Computed values

| Compound | Space group | System | Theory | Formation energy per atom [eV per atom] |
|---|---|---|---|---|
| NaFeO(SeO3) | P21/c | - | r²SCAN+U+rVV10 | -1.44 |
| Ba2(AsO4)F | Pnnm | - | r2SCAN | -2.75 |
| Au5Pd3 | P-6m2 | - | r2SCAN | -0.06 |
| TaGaCoS5 | Pnma | - | r²SCAN+rVV10 | -0.79 |
| ZnVC | P2/m | - | r2SCAN | -0.33 |
| Nb2SnSe4 | R-3m | treated as non-magnetic | r²SCAN+rVV10 | -0.87 |
| Sn4Al2Ru | P4/mmm | - | r2SCAN | -0.10 |
| K5SiP3 | P2_1/c | - | LAK | -0.51 |
| TcTe2O6 | I4cm | - | r2SCAN | -1.22 |
| PdRb3O2 | P4_12_12 | - | r2SCAN | -0.99 |
| Na9Tl3NiCo7W6O32 | P1 | - | r²SCAN+U | -1.84 |
| Ba2SnMo2N4 | P4/mnc | - | r2SCAN | -0.80 |